Compound; Method; Lattice parameter a [Å]; ρ_calc [g/cc]; Mean NN distance [Å]; avg. distance from Cl to its 6 NNs [Å]; experimental value
rock-salt silver(I) chloride; PBE; 5.612; 5.387; 2.806; 2.806; a = 5.55 Å (cubic), density = 5.5 g/cm³ (cerargyrite, NaCl type)